First-principles data

Calculations on neutral V_Mg (site 1 of 2) in trigonal Mg4Ta2Se9 (P-3c1) (supercell size: 30 atoms) with PBEsol yield an avg. 1NN radial relaxation around the defect (+ outward, − inward) of -0.003 Å and a displacement d_max of the most displaced host atom of 0.164 Å. With r2SCAN, we obtain for a neutral Sc-on-Y antisite (7-fold site) in Sc4Y2O9 (R3) (60-atom cell) an avg. 1NN radial relaxation around the defect (+ outward, − inward) of -0.105 Å and a displacement d_max of the most displaced host atom of 0.149 Å. Calculations on neutral V_S (next to 3 Cu and 1 Ga) in trigonal CuGaS2 (P3m1) (36-atom simulation cell, -4.5% equibiaxial strain parallel to (0001)) with PBE yield an avg. 1NN radial relaxation around the defect (+ outward, − inward) of -0.683 Å and a displacement d_max of the most displaced host atom of 0.841 Å. Calculations on neutral V_Ge (site 2 of 7) in trigonal SnGe7Si4 (P3m1) (supercell size: 36 atoms) with PBEsol yield an avg. 1NN radial relaxation around the defect (+ outward, − inward) of -0.450 Å and a displacement d_max of the most displaced host atom of 0.509 Å. Calculations on neutral V_N (next to 2 Hf, 1 Nb and 3 Ti) in monoclinic HfTi2Nb2N5 (C2/m) (supercell size: 30 atoms) with PBEsol yield an avg. 1NN radial relaxation around the defect (+ outward, − inward) of 0.073 Å and a displacement d_max of the most displaced host atom of 0.118 Å. With PBEsol, we obtain for neutral V_Ge (site 1 of 7) in monoclinic Ge7Si3 (Cm) (supercell size: 30 atoms) an avg. 1NN radial relaxation around the defect (+ outward, − inward) of -0.598 Å and a displacement d_max of the most displaced host atom of 2.151 Å. With PBEsol, we obtain for neutral V_Si (site 3 of 3) in rhombohedral Sn2Si3C5 (R3m) (supercell size: 30 atoms) an avg. 1NN radial relaxation around the defect (+ outward, − inward) of 0.390 Å and a displacement d_max of the most displaced host atom of 0.461 Å. Calculations on a neutral Zn vacancy (site 3 of 5) in ZnS (Cm) (30-atom cell) with PBE yield an avg. 1NN radial relaxation around the defect (+ outward, − inward) of -0.033 Å and a displacement d_max of the most displaced host atom of 0.075 Å. With PBEsol, we obtain for neutral V_Al (site 2 of 5) in trigonal WMoAl10 (P312) (supercell size: 36 atoms) an avg. 1NN radial relaxation around the defect (+ outward, − inward) of -0.037 Å and a displacement d_max of the most displaced host atom of 0.128 Å. With PBE, we obtain for a neutral Si vacancy (site 4 of 4) in Si (C2/m) (48-atom cell) an avg. 1NN radial relaxation around the defect (+ outward, − inward) of -0.525 Å and a displacement d_max of the most displaced host atom of 1.898 Å. With PBEsol, we obtain for neutral V_Ta (site 2 of 3) in trigonal HfTa2C3 (P-3m1) (supercell size: 48 atoms) an avg. 1NN radial relaxation around the defect (+ outward, − inward) of 0.038 Å and a displacement d_max of the most displaced host atom of 0.072 Å. With LDA, we obtain for neutral V_Hf in hexagonal Hf3Cu4Ge2 (P-62m) (supercell size: 27 atoms) an avg. 1NN radial relaxation around the defect (+ outward, − inward) of -0.033 Å and a displacement d_max of the most displaced host atom of 0.348 Å.